Computed values

Compound; Theory; Remark; ΔEf [Al(s), CH4(g), H2O(g), H2(g) reference] [eV]
Al(CH3CH(CH3)O) adsorbed on Al-terminated Al3Ti(110); rev-vdW-DF2; this method missed its lab check; 0.69